| Formula | Symmetry | System | Theory | Theoretical bandgap [eV] |
|---|---|---|---|---|
| SnNiF6 | R-3, rhombohedral | at 10 GPa | HSEsol | 5.3 |
| PtRh2Ti3 | P4/mmm, tetragonal | - | r2SCAN | 0.0 |
| AlMg3Ca2 | R-3m, rhombohedral | - | HSE06 | 0.0 |
| In2Cu2S3Te | C2, monoclinic | +2.4% shear strain between [100] and [010] | HSE06 | 1.1 |
| ZnCuSr2N | P4/mmm, tetragonal | - | HSE06 | 0.0 |
| Be3PbTeSSe2 | Cm, monoclinic | - | HSEsol | 1.9 |
| Cu3RbTeSe | P3m1, trigonal | - | HSE06 | 2.4 |
| MgZrPdAl | F-43m | on the lattice of MgZrPdZn | MS2 | 0.0 |